Simulation summary

Ni8Co3Mn3O16 (C2/m)
functional: r2SCAN+U
theoretical density: 5.97 g cm⁻³
formation energy with respect to competing phases: 29 meV atom⁻¹

InCl (Cmcm)
functional: optB86b-vdW
theoretical density: 4.33 g cm⁻³
formation energy with respect to competing phases: -17 meV atom⁻¹
measured: density = 4.18 g/cm³ (red form)

VIO5 (#4)
functional: r2SCAN+D4
theoretical density: 4.56 g cm⁻³
formation energy with respect to competing phases: 33 meV atom⁻¹

lithium dichromate (Li2Cr2O7) (#147)
functional: r2SCAN+rVV10
theoretical density: 3.18 g cm⁻³
formation energy with respect to competing phases: 77 meV atom⁻¹
cohesive energy Ec: 4.72 eV/atom